Crystal  Symmetry  Theory  Remark  Energy of mixing from ZnCl2 and MgCl2 in the I-42d structure [meV/atom]
ordered Mg$_{0.25}$Zn$_{0.75}$Cl$_2$  C2  HSE  doubtful: it includes the strain energy of another functional's geometry  0.690
ordered Mg$_{0.75}$Zn$_{0.25}$Cl$_2$  C2  WC  doubtful: it includes the strain energy of another functional's geometry  0.977
ordered Mg$_{0.5}$Zn$_{0.5}$Cl$_2$  I$\bar{4}$  PET-MAD-S 1.6 (machine-learned potential)  -  3.523